{"formula": "V6Sn2C", "sg": "P-3m1", "case": "(11-20) surface", "xc": "DFT-PBEsol", "surface formation energy [J m-2]": 1.94}